DFT results

At the ωB97M-V/SMD//B3LYP-D4 level, the first transition state in the aqueous cleavage of the Si-H bond of Si(OSiH3)(SiH3)2-H (a cluster model of silicon's native oxide) by HF2⁻ with NH4⁺ (3 further explicit waters, etchant at 1 mol/L, its parts already together, associative path; at this point: Si-F forms and 2 H transfers) shows a Si-H WBO (bond to leaving group) of 0.93, an IAO atomic charge at the Si centre of 0.65 e, an IAO charge q(H) of the leaving atom of -0.14 e and a bond order (Wiberg) of the nascent Si–F bond of 0.09.
According to ωB97M-V/SMD//B3LYP-D4, the first transition state in the aqueous cleavage of the Si-H bond of SiH(GeH3)2-H (a cluster model of SiGe) by HF2⁻ with NH4⁺ (3 further explicit waters, etchant at 1 mol/L, its parts already together, associative path; at this point: Si-F forms and 2 H transfers) has a Si-H WBO (bond to leaving group) of 0.93, an IAO atomic charge at the Si centre of 0.47 e, an IAO charge q(H) of the leaving atom of -0.15 e and a bond order (Wiberg) of the nascent Si–F bond of 0.18.
At the ωB97M-V/SMD//B3LYP-D4 level, the first transition state in the aqueous oxidation of the Si-H bond of Si(SiH3)F2-H (a cluster model of silicon) by H2O2 with NH3 (3 further explicit waters, etchant at 1 mol/L, its parts already together, multistep oxidation; at this point: Si-O forms and H transfer) shows a Si-H WBO (bond to leaving group) of 0.87, an IAO atomic charge at the Si centre of 1.28 e, an IAO charge q(H) of the leaving atom of -0.18 e and a bond order (Wiberg) of the nascent Si–O bond of 0.20.
According to ωB97M-V/SMD//B3LYP-D4, the first transition state in the aqueous cleavage of the Si-H bond of SiH3-H by water (helped by NH3) (3 further explicit waters, etchant at 1 mol/L, associative path; at this point: Si-O forms and H transfer) has a Si-H WBO (bond to leaving group) of 0.86, an IAO atomic charge at the Si centre of 0.60 e, an IAO charge q(H) of the leaving atom of -0.24 e and a bond order (Wiberg) of the nascent Si–O bond of 0.18.
At the ωB97M-V/SMD//B3LYP-D4 level, the second transition state in the aqueous cleavage of the Si-H bond of Si(OSiH3)2(SiH3)-H (a cluster model of silicon's native oxide) by F⁻ with NH4⁺ (3 further explicit waters, etchant at 1 mol/L, its parts already together, associative path; at this point: Si-N forms, Si-H breaks and H transfer) shows a Si-H WBO (bond to leaving group) of 0.19, an IAO atomic charge at the Si centre of 1.48 e and an IAO charge q(H) of the leaving atom of -0.31 e.
At the ωB97M-V/SMD//B3LYP-D4 level, the second transition state in the aqueous cleavage of the Si-H bond of SiH(SiH3)F-H (a cluster model of silicon) by HF (3 further explicit waters, etchant at 1 mol/L, associative path; at this point: Si-H breaks and H transfer) shows a Si-H WBO (bond to leaving group) of 0.37, an IAO atomic charge at the Si centre of 1.19 e and an IAO charge q(H) of the leaving atom of -0.29 e.
At the ωB97M-V/SMD//B3LYP-D4 level, the first transition state in the aqueous cleavage of the Si-H bond of SiF3-H by HF with H3O⁺ (3 further explicit waters, etchant at 1 mol/L, its parts already together, associative path; at this point: Si-F forms, Si-O forms and H transfer) shows a Si-H WBO (bond to leaving group) of 0.82, an IAO atomic charge at the Si centre of 1.77 e and an IAO charge q(H) of the leaving atom of -0.24 e.
According to ωB97M-V/SMD//B3LYP-D4, the first transition state in the aqueous cleavage of the Si-H bond of SiH2(SiH3)-H (a cluster model of silicon) by F⁻ with NH4⁺ (3 further explicit waters, etchant at 1 mol/L, its parts already together, associative path; at this point: Si-F forms) has a Si-H WBO (bond to leaving group) of 0.86, an IAO atomic charge at the Si centre of 0.47 e, an IAO charge q(H) of the leaving atom of -0.23 e and a bond order (Wiberg) of the nascent Si–F bond of 0.14.
At the ωB97M-V/SMD//B3LYP-D4 level, the first intermediate in the aqueous cleavage of the Si-H bond of SiH3-H by OH⁻ with N(CH3)4⁺ (3 further explicit waters, etchant at 1 mol/L, its parts already together, associative path; at this point: adduct) shows a Si-H WBO (bond to leaving group) of 0.90, an IAO atomic charge at the Si centre of 0.66 e, an IAO charge q(H) of the leaving atom of -0.21 e and a Wiberg bond order of the new Si–O bond of 0.34.
According to ωB97M-V/SMD//B3LYP-D4, the third transition state in the aqueous cleavage of the Si-H bond of Si(OSiH3)(SiH3)2-H (a cluster model of silicon's native oxide) by water (helped by H3PO4) (3 further explicit waters, etchant at 1 mol/L, associative path; at this point: Si-H breaks and 2 H transfers) has a Si-H WBO (bond to leaving group) of 0.41, an IAO atomic charge at the Si centre of 0.87 e and an IAO charge q(H) of the leaving atom of -0.31 e.
According to ωB97M-V/SMD//B3LYP-D4, the first intermediate in the aqueous oxidation of the Si-H bond of SiH(GeH3)(OH)-H (a cluster model of SiGe) by peracetic acid (3 further explicit waters, etchant at 1 mol/L, multistep oxidation; at this point: adduct) has a Si-H WBO (bond to leaving group) of 0.90, an IAO atomic charge at the Si centre of 0.93 e and an IAO charge q(H) of the leaving atom of -0.20 e.